Calculated properties

DD-PBE0 on HSE06 geometries predicts that the $\mathrm{V_{C}}$–$\mathrm{Mg_{C}}$ center in C (space group Fd-3m, No. 227) (charge +1, spin 3/2, about C2h symmetry, nucleus: C with 4 C at 1.53 to 1.54 Å, 2.41 Å from the atom with the most spin, mean of 4 alike) (remark: a state with opposed spins is lower; the ground state is unsure) has a carbon-13 contact hyperfine coupling of 8.27 MHz, a ¹³C anisotropic hyperfine parameter b (A∥ = a + 2b) of 1.78 MHz and a Voronoi spin population of the atom of 0.036 electrons.